Calculated properties

AlK3O3 (C2/m), substitutional Pb impurity at the Al site, 1/4 substitution by r2SCAN+rVV10 → ΔE_sub 6.42 eV
Sc3Te4 (Pbam), substitutional Br impurity at the Te site (4-fold site), 1/16 substitution by LDA (remark: doubtful: it includes the strain energy of another functional's geometry) → ΔE_sub -0.72 eV
InCuO3 (R3m), substitutional Cl impurity at the O site (site 3 of 3), 1/21 substitution by r2SCAN → ΔE_sub 1.63 eV
MgLa2Pt3Zn4 (C222), Al substituting for Zn (site 1 of 3), 1 in 12 by PET-MAD-S 1.6 (machine-learned potential) → ΔE_sub -0.61 eV
Cu2Ag (P-3m1), substitutional Au impurity at the Ag site, 1/9 substitution by PBEsol → ΔE_sub -0.29 eV
Y8SiSe3S4 (R-3m), substitutional Te impurity at the Se site, 1/6 substitution by PBEsol → ΔE_sub 1.20 eV
Sn5Ge3Si4 (P3m1), substitutional O impurity at the Ge site (next to 3 Ge and 1 Sn), 1/9 substitution by r2SCAN+D3(BJ) → ΔE_sub -0.03 eV
FeCo2InN (P4/mmm), O substituting for N, 1 in 6 by PBEsol → ΔE_sub -0.29 eV